DFT results

Crystal & Space group & Functional & Energy of mixing from CsPbBr3 and CsSnBr3 in the Pm-3m structure [meV/atom] \\
\hline
tetragonal Br$_6$Cs$_2$PbSn & P4/mmm, #123 & r²SCAN & 1.381 \\